Simulation summary

| crystal | symmetry | case | theory | remark | result |
|---|---|---|---|---|---|
| initially bare anatase TiO2(001), after adsorbing 0.8 HBr per nm² | - | 1.28 nm² cell | r²SCAN+rVV10 | a rebuilt layer, which a real surface needn't reach; the starting surface has a lower form | mean Bader charge before the modification (surface Ti bonded to 1 Br of the added atoms) 2.29 e; mean Bader charge after the modification (surface Ti bonded to 1 Br of the added atoms) 2.23 e; mean length of the intact back bonds to O before the modification (surface Ti bonded to 1 Br of the added atoms) 1.945 Å; mean length of the intact back bonds to O after the modification (surface Ti bonded to 1 Br of the added atoms) 1.855 Å |
| gallium(III) nitride | - | Ca_{Ga}–Zn_{Ga} pair, most stable configuration of each charge state | DD-r²SCAN | the pair may not be bound; not checked against measurements | relaxation volume (charge -2, Fermi level at the valence band top) 13.6 Å³; relaxation volume (charge -2, Fermi level at the conduction band bottom) 1.5 Å³; slope of the formation energy with tensile biaxial strain in the (001) plane (charge -2, Fermi level at the valence band top) -260 meV/%; slope of the formation energy with tensile strain under uniaxial stress along [100] (charge -2, Fermi level at the valence band top, minimum over orientations) -89 meV/%; slope of the formation energy with tensile strain under uniaxial stress along [100] (charge -2, Fermi level at the valence band top, maximum over orientations) -83 meV/% |
| 4H-silicon carbide | P6₃mc | Al_{Si}–Al_{Si} pair, most stable configuration of each charge state | DD-r²SCAN | the spin is unsure; not checked against measurements | relaxation volume (charge 0) 7.2 Å³; slope of the formation energy with tensile biaxial strain in the (001) plane (charge 0) -117 meV/%; slope of the formation energy with tensile strain under uniaxial stress along [100] (charge 0, minimum over orientations) -55 meV/%; slope of the formation energy with tensile strain under uniaxial stress along [100] (charge 0, maximum over orientations) -29 meV/% |
| copper dialuminide | I4/mcm | vacancy-mediated Pt diffusion, from substitutional Pt on the Al sublattice plus an Al vacancy, the most stable pair having Pt on an Cu site | r2SCAN | this method missed its lab check | activation energy of diffusion at a fixed vacancy concentration 0.70 eV |
| La₂Si₂O₇ (amorphous) | - | one H2 molecule, at one cell's bottleneck, in a ring of 3 La, 2 Si and 5 O atoms, centred 1.97 Å from the nearest atom of the undisturbed glass, closest contact H to O 1.99 Å, at the transition state | r²SCAN+rVV10 | a learned potential made the glass; bonds of the glass change; the barrier is only a lower bound for its path; a lower path may be missing | Bader charge of the molecule -0.02 e; bond length in the molecule 0.763 Å; largest displacement of an atom of the glass 1.02 Å; strain energy of the glass 0.89 eV |
| antiferrodistortive STO | - | point defect Ni_{Ti}, charge -2, spin 1, about C4h symmetry | PBEsol on HSE06 geometries | some of the distortion may be the host's own | net spin on all the Ni atoms 1.55 electrons; net spin on all the O atoms 0.41 electrons; net spin on all the Sr atoms -0.01 electrons; net spin on all the Ti atoms 0.05 electrons |
| alpha-quartz germania | - | point defect S_{O}, defect charge +1, electron spin 1/2, point symmetry ~C1 | DD-PBE0 on HSE06 geometries | a lower, rearranged state exists | net spin on all the Ge atoms -0.01 electrons; net spin on all the O atoms 0.15 electrons; net spin on all the S atoms 0.86 electrons |
| silyl-transfer reaction NiCl₂ + SiH₂Cl₂ → Ni(SiHCl₂)Cl + HCl in the gas phase | - | - | ωB97X-D3(BJ) | an atom bridges the metal and another atom in the product | reaction entropy at 298 K and 1 bar -6.7 J/(mol K); zero-point contribution to the reaction enthalpy -4.8 kJ/mol |
| aqueous [Cr(SO4)2(H2O)4]⁻ | - | octahedral, quartet, ligand bound by 2 sulfuryl O; ligand, in any protonation state: sulfate | B3LYP-D4/C-PCM with no outer waters | - | bond length from Cr to the ligand's sulfuryl O 1.956 Å; bond length from Cr to water 2.019 Å |
| wurtzite beryllia | - | migration of the S interstitial, path: the lowest for long-range travel along one line, charge +2 | PBEsol | a rival form or path lies close; not checked against measurements | lowest principal value of the saddle's elastic dipole less the ground state's orientation average (positive if it expands the crystal) -4.3 eV; middle principal value of the saddle's elastic dipole less the ground state's orientation average (positive if it expands the crystal) 2.5 eV; highest principal value of the saddle's elastic dipole less the ground state's orientation average (positive if it expands the crystal) 9.2 eV |
| Zn2SnO4 | P4122 | Be on Sn's site | HSE06 | this charge state isn't settled | distance from the Be atom to its nearest neighbour, O (charge +2) 1.60 Å; displacement of the Be atom from the lattice site (charge +2) 0.84 Å; distance from the Be atom to its nearest neighbour, O (charge +1) 1.61 Å; displacement of the Be atom from the lattice site (charge +1) 0.73 Å; distance from the Be atom to its nearest neighbour, O (charge -2) 1.56 Å; displacement of the Be atom from the lattice site (charge -2) 0.83 Å |
| hydroxylated m-HfO₂(1̄11) with terminal and bridging OH coverages of 2.3 and 2.3 nm⁻² | - | N atom (bonded to 2 C and W, and to Hf of the surface; one of 2 alike) of intact adsorbed W(NtBu)2(NMe2)2, coverage 0.57 × 10¹⁴ cm⁻² | r²SCAN ΔSCF on r²SCAN+rVV10 geometries | its lab check passed, but had no case like this; at best metastable, as a reacted form is lower | core-level N 1s binding energy (from the vacuum level of the adsorbate-free surface, calibrated to one measured line) 403.01 eV |
| IrAl | Pm3̄m | vacancy-mediated Co diffusion, on the Al sublattice, in a pair with one Al vacancy | optB86b-vdW on r²SCAN geometries | not checked against measurements | solute-vacancy binding energy (positive if they attract) -0.18 eV |
| SiH₃SiH₂ adsorbed on the Si-terminated TaSi₂(101̄2) surface pre-covered by 7.9 Br nm⁻² | - | lateral cell area: 1.53 nm² | optB88-vdW//rev-vdW-DF2 | the same calculation in rev-vdW-DF2 missed its lab check on clean surfaces; the surface itself rearranges; an adsorbed state may be short-lived; the layer has a lower arrangement that the search missed; may include a further rebuilding of the surface; the clean surface was searched harder than the layer | change in adsorption energy from the clean surface (positive if weaker) 1.58 eV |
| gaseous TaMeCl3 | - | name: trichloro(methyl)tantalum | binary-encounter-Bethe (BEB) theory on G0W0 levels//ωB97X-D3(BJ) | not checked against measurements | peak total electron-impact ionization cross section 18.4 Å²; electron energy at the peak of the ionization cross section 68 eV |
| SiH2CH3 adsorbed on Si-terminated NbSi2(10-12) precovered with 5.2 I per nm² | - | 1.53 nm² cell | rev-vdW-DF2 | the layer rearranges into a higher form than its reference, and a lower one may exist | shortest bond from adsorbate Si to surface Si 2.44 Å; shortest bond from adsorbate Si to surface Nb 2.63 Å; shortest bond from adsorbate H to surface Nb 1.87 Å; C-H bond length within the adsorbate 1.10 Å; C-Si bond length within the adsorbate 1.88 Å; Si-H bond length within the adsorbate 1.74 Å |
| InAlP2 (P-4m2) with Si on 6.25% of the P sites (1.4×10²¹ cm⁻³) | - | ordered alloy, periodic array of neutral dopants, at the undoped r2SCAN lattice, site symmetry mm2 | r2SCAN | not checked against measurements | mean nearest-neighbor distance of Si 2.490 Å; shortest nearest-neighbor distance of Si 2.423 Å; longest nearest-neighbor distance of Si 2.558 Å; displacement of Si from the lattice site 0.06 Å; mean nearest-neighbor distance of the replaced atom in the undoped host 2.463 Å |
| cubic scandia | Ia3̄ | Al_{Sc}–Zr_{Sc} pair, charge -1, on the Sc site with 6 O at 2.12 Å and the Sc site with 6 O at 2.08 to 2.16 Å, atom: O with 1 Al at 1.99 Å, 2 Sc at 2.12 to 2.18 Å and 1 Zr at 2.22 Å, 2.0 Å from the defect | PBEsol ΔSCF on r²SCAN geometries | such values missed their lab check | core-level O 1s binding-energy shift (relative to the perfect crystal) -0.14 eV |
| reaction Rh(C2H4)2(Cp)* → Rh(C2H4)(Cp)* + C2H4* on Rh(111) precovered with 12.7 H per nm² | - | lateral cell area: 1.57 nm² | optB88-vdW//rev-vdW-DF2 | the same calculation in rev-vdW-DF2 missed its lab check on clean surfaces' barriers; only an estimate, as no saddle converged | activation barrier from the adsorbed reactant 1.13 eV; energy of the transition state less that on the clean surface, both relative to the gas -0.10 eV |
| α-cristobalite SiO₂(101) surface with 4.9 single silanol groups per nm² | - | band of the bend of OH bonded to Si (the lower in wavenumber of 2 such; one mode per cell) at the reacting site after the step O-SiH2I* + H2O → O-SiH2(OH)* + HI (earlier: SiH2I2 binds at O-H and loses I as HI), A_cell = 1.6 nm² | rev-vdW-DF2 | such values missed their lab check in r2SCAN+rVV10; the product may have lower forms | harmonic wavenumber 1021 cm-1 |
| AlAs (F-43m) with Si on 6.25% of the As sites (1.4×10²¹ cm⁻³) | - | periodic array of neutral dopants, at the undoped r2SCAN lattice | r2SCAN | the same calculation in HSE06 missed its lab check | change from spin-orbit coupling in the optical effective mass (undoped host with as many holes in rigid bands) 22 % |
| β-ZrF4(-111) | - | ligand transfer F* + SiBr4 → Br* + SiFBr3, which hands Br to a top Zr atom (originally bonded to 6 F), 1.80 nm² cell | HSE06-D3(BJ)//r²SCAN+rVV10 | r2SCAN+rVV10 missed its lab check on barriers | activation barrier (from the adsorbed state) 1.01 eV; transition-state energy (relative to the separated reactants) 0.36 eV; reverse barrier (from the adsorbed products) 1.25 eV; overall barrier (largest rise from any state to a later one, desorption included) 1.01 eV |
| RuCp adsorbed on Al-terminated RuAl(100) precovered with 7.4 Al per nm² | - | lateral cell area: 1.07 nm² | RPBE//rev-vdW-DF2 | the same calculation in rev-vdW-DF2 missed its lab check on clean surfaces | formation energy (against Ru(s), CH4(g) and H2(g)) 4.64 eV; change in adsorption energy from the clean surface (positive if weaker) -1.04 eV |
| alpha-Al2O3 | R-3c | N on O's site next to Zr on Al's site, charge -1, spin 1/2, about C1 symmetry, nucleus: Al with 6 O at 1.81 to 1.99 Å, 3.58 Å from the atom with the most spin | PBEsol on HSE06 geometries | the isotropic part lacks core polarization | isotropic ²⁷Al hyperfine coupling a 24.7 MHz; axial ²⁷Al hyperfine coupling b (A∥ = a + 2b) 0.78 MHz |
| beta-gallium(III) oxide | C2/m | Ca_{Ga}–V_{O} pair, O site with 3 Ga neighbours at a mean 1.91 Å and Ga site with 6 O neighbours at a mean 2.00 Å, magnetic moment 0 μ_B at q = +1 and 1 μ_B at q = 0 | r²SCAN + one-dimensional multiphonon theory with HSE06 coupling | one charge is never the lowest (negative U); one vibration describes it poorly; the host also self-traps holes; other routes probably dominate; such values missed their lab check badly, and real capture can be far faster | direct multiphonon capture cross-section at 300 K (hole capture at charge 0) 1.4e-18 cm² |
| HfSi2 | Cmcm | C49 structure, axes c < a < b, in tension along [010], other stresses relaxed | r2SCAN | - | strain energy (at 30% tensile strain) 394.1 meV/atom |
| InGaZnO₄ (amorphous, low density, 4.75 g/cm³) | - | O atom (neighbours Ga at 1.86 Å (which has 4 O), Zn at 2.04 Å (4 O), Zn at 2.12 Å (4 O), In at 2.34 Å (6 O)), quenched structure 8, no defects, broadening of 1 eV, energy axis shifted so the ZnO peak matches experiment | r²SCAN with a full core hole | such values missed their lab check; a learned potential made the glass | onset of the O K-edge absorption (where the cross-section reaches 0.25 Mb) 531.62 eV; centroid of the O K-edge absorption (over 528 to 548 eV) 538.56 eV; peak energy of the O K-edge absorption (1st of 3 peaks) 533.3 eV; peak energy of the O K-edge absorption (2nd of 3 peaks) 536.9 eV; peak energy of the O K-edge absorption (3rd of 3 peaks) 542.9 eV |
| H-Ge(111) surface with each top Ge atom singly terminated | - | etch step (*Ge)SiI3 + H2O(g) → *GeH + SiI3(OH)(g) (H2O breaking the last Si-Ge back bond), 1.25 nm² slab model | transition-state theory on HSE06-D3(BJ)//r²SCAN+rVV10 | r2SCAN+rVV10 missed its lab check on barriers | log10 of the rate of crossing the barrier in s⁻¹ (from the gas at 1 Torr, per free site, 25 °C) -25.7; log10 of the rate of crossing the barrier in s⁻¹ (from the gas at 1 Torr, per free site, 250 °C) -13.7; log10 of the rate of crossing the barrier in s⁻¹ (from the gas at 1 Torr, per free site, 600 °C) -7.2; log10 of the rate constant of crossing the barrier in s⁻¹ (from the adsorbed state, 25 °C) -20.4; log10 of the rate constant of crossing the barrier in s⁻¹ (from the adsorbed state, 250 °C) -7.3 |
| Y₃Al₅O₁₂ garnet | - | point defect Agᵢ | r2SCAN | - | Bader charge of the Ag atom (defect charge +3) 1.11 e; Bader charge of the Ag atom (defect charge +2) 0.79 e; Bader charge of the Ag atom (defect charge +1) 0.43 e |
| Ru2Al3 | I4/mmm | free-standing 2.14 nm thick (001) film, 15 atomic layers, both faces Al-terminated and cut 1.26 Å above the next Ru layer, 300 K, current along [010] | RPBE on rescaled r²SCAN geometries | not checked against measurements | ballistic conductance per width (Fermi level shifted by -0.2 eV) 15.4 G₀/nm; ballistic conductance per width (Fermi level shifted by -0.1 eV) 14.1 G₀/nm; ballistic conductance per width (Fermi level shifted by +0.1 eV) 12.5 G₀/nm; ballistic conductance per width (Fermi level shifted by +0.2 eV) 11.7 G₀/nm |
| hexagonal lanthana | - | point defect Fe_{La} | DD-RSH-CAM | less sure for a partly filled d or f shell; r2SCAN misplaces the host's 4f levels; the host's gap may be too wide; this method missed its lab check | transition level above valence band (+3/+2) 1.54 eV; transition level below conduction band (+3/+2) 4.69 eV; transition level above valence band (+2/0) 1.70 eV; transition level below conduction band (+2/0) 4.53 eV; transition level above valence band (0/-1) 4.16 eV; transition level below conduction band (0/-1) 2.07 eV |
| dissociation of adsorbed HCOOH into adsorbed COOH and H on Cl-precovered Ir(111) (7.8 Cl atoms per nm²) | - | lateral cell area: 1.03 nm² | r²SCAN+rVV10//rev-vdW-DF2 | the same calculation in rev-vdW-DF2 missed its lab check on clean surfaces' barriers; the layer rearranges into a higher form than its reference, and a lower one may exist; the search may have missed a lower arrangement of the layer | activation barrier from the adsorbed reactant 0.48 eV; reverse activation barrier from the separately adsorbed products 0.92 eV; energy of the transition state relative to the gas-phase reactant 0.13 eV |